Computed values

β-NaFeO2-type zinc germanium nitride / PBEsol / longest distance from Zn to its first shell of neighbours 2.033 Å
NaZnO4 (space group P2/m), +0.75% uniaxial strain along [010] / PBEsol / longest distance from Zn to its first shell of neighbours 2.095 Å / mean transverse strain -0.235 %
ZnSiO3 (space group Imm2) / PBE / longest distance from Zn to its first shell of neighbours 2.048 Å
MgCdZnO3 (space group Cm), +3% biaxial strain in the (001) plane / PBE / longest distance from Zn to its first shell of neighbours 2.074 Å / strain normal to the (001) plane -3.298 %
Bi₄CdO₁₂Zn (space group Pm), (100) in-plane biaxial strain of +1.6% / PBE / longest distance from Zn to its first shell of neighbours 2.272 Å / strain normal to the (100) plane -1.258 %
FeZn₁₃ (space group C2/m), (001) in-plane biaxial strain of -2% / PBE / longest distance from Zn to its first shell of neighbours 3.250 Å / strain normal to the (001) plane 1.839 %
MnTe₂Zn (space group Pmmm), (010) in-plane biaxial strain of +2.25% / PBEsol / longest distance from Zn to its first shell of neighbours 2.900 Å / strain normal to the (010) plane -1.778 %
CdMg₃O₆Zn₂ (space group Cm), -1.5% strain applied along the [010] axis / PBEsol / longest distance from Zn to its first shell of neighbours 1.999 Å / mean transverse strain 0.536 %
CdGa₃O₁₂Sc₃Zn₂ (space group Cm), -1% strain applied along the [010] axis / PBEsol / longest distance from Zn to its first shell of neighbours 1.975 Å / mean transverse strain 0.336 %
Nd₂Tl₃Zn₃ (space group Pmmm), (010) in-plane biaxial strain of +0.8% / PBE / longest distance from Zn to its first shell of neighbours 3.419 Å / strain normal to the (010) plane -0.916 %
Pt₃Zn₅ (space group Pmm2) / PBE / longest distance from Zn to its first shell of neighbours 2.870 Å
MgO₃Zn₂ (space group Cm), (100) in-plane biaxial strain of +2.4% / r2SCAN / longest distance from Zn to its first shell of neighbours 2.009 Å / strain normal to the (100) plane -2.647 %
Sn5ZnO6 (space group Pmm2) / r2SCAN+D3(BJ) / longest distance from Zn to its first shell of neighbours 2.023 Å
Mg₅O₆Zn (space group C2/m), -1.2% strain applied along the [100] axis / PBEsol / longest distance from Zn to its first shell of neighbours 2.143 Å / mean transverse strain 0.316 %
Cd₅S₅SeZn (space group P2), -1.5% strain applied along the [001] axis / r2SCAN / longest distance from Zn to its first shell of neighbours 2.362 Å / mean transverse strain 0.631 %
CdO₄Zn₃ (space group Cm), (001) in-plane biaxial strain of +2.25% / PBE / longest distance from Zn to its first shell of neighbours 2.081 Å / strain normal to the (001) plane -2.527 %
Hg₃MgS₈Zn₄ (space group Pm), +1.5% strain applied along the [100] axis / PBEsol / longest distance from Zn to its first shell of neighbours 2.412 Å / mean transverse strain -0.498 %
HgZn3S4 (space group Pm), at 3 GPa / PBEsol / longest distance from Zn to its first shell of neighbours 2.326 Å / change in volume -3.739 %